Formula; Symmetry; Case; Method; Remark; ΔE_f [eV per atom]
CrVMoN3; P3m1; -; SOGGA11; doubtful; -0.59
ReWS4; R3m, No. 160; -; r²SCAN+D3(BJ); doubtful: it includes the strain energy of another functional's geometry; -0.67
Pb2ZrSnO6; P4/mmm, No. 123; -; DFT (LDA); -; -2.23
PbHgSi2P4; I-4, No. 82; -; DFT-HSE06; doubtful: it includes the strain energy of another functional's geometry; 0.01
La6C2InSb; Fm-3m, No. 225; -; AM05; -; -0.46
Ti4AlC2Te; P-6m2, No. 187; -; AM05; doubtful: it includes the strain energy of another functional's geometry; -0.74
B7N2P2As3; Cm; -; N12; doubtful: it includes the strain energy of another functional's geometry; -0.10
HfZrMn3Ge4; Fmm2, No. 42; -; DFT-r2SCAN; doubtful: it includes the strain energy of another functional's geometry; -0.37
Mn2Pd4InPb; R-3m, No. 166; -; DFT-HSE06; doubtful: it includes the strain energy of another functional's geometry; -0.64
Cu2ZnHfS4; I-4, No. 82; -; PET-OMat-S (machine-learned potential); -; -0.80
CdZnS2; Pna21; -; MS-B86bl; doubtful: it includes the strain energy of another functional's geometry; -0.64
C12H16NiO2S8; P-1; -; HSE06+D3(BJ); -; -0.14
Sn4SSe3; P4/mmm, No. 123; -; DFT-PBEsol; -; -0.44
YClAt2; R3m; -; r²SCAN+rVV10; -; -1.82
PtCo3Al4; P4/mmm, No. 123; -; SCAN; doubtful: it includes the strain energy of another functional's geometry; -0.80
NiGaSi2O6; R3; R3 order with 50% unlike pairs; DFT-PBEsol; doubtful; -1.96